Calculated properties

Re2C (space group P63/mmc) by DFT-r2SCAN (remark: not checked against measurements) -> (ħω_p,a)² 26.0 eV², squared Drude plasma frequency (ħω_p)² along c 63.2 eV²
Pd2Si (space group P-62m), (10-11) surface, outer planes as cut: Si/PdSi/Si/Pd at depths of 0.0/0.5/1.0/1.2 Å by r2SCAN+rVV10//rev-vdW-DF2 (remark: not checked against measurements) -> work function φ 4.87 eV [expt.: Pd2Si (P-62m): work function 5.1 eV]